DFT results

Calculations on an In atom (with a share of the trapped electrons; neighbours O at 2.14, 2.25, 2.26, 2.29 and 2.46 Å; nearest metal Zn at 2.69 Å; 1.94 Å from the defect) at an O vacancy (charge 0; the missing O was bonded to 1 In and 3 Zn; nearest metals Zn at 1.6 Å, Zn at 1.8 Å, In at 1.9 Å, Zn at 2.5 Å and Ga at 3.3 Å) in InGaZnO4 with an amorphous structure with r2SCAN (remark: a learned potential made the glass) yield a sphere-projected s population difference for the same atom (defective minus defect-free) of 0.09.